Calculated properties

- amorphous 5:1:6 indium-gallium-zinc oxide, O atom (bonded to 2 In and 1 Ga; 3.65 Å from the defect) at interstitial H (charge -1; as a hydroxyl; nearest metals Ga at 2.4 Å, In at 2.5 Å, Ga at 2.5 Å, Zn at 2.6 Å and Zn at 2.6 Å): HSE06 on r²SCAN geometries (remark: such values missed their lab check; a learned potential made the glass; it may ionize in a larger cell; metals trap two of the electrons, and in HSE06 such forms are almost never as stable as charge +1; includes a lasting rearrangement of the glass) nuclear quadrupole coupling constant C_Q of ¹⁷O -5.46 MHz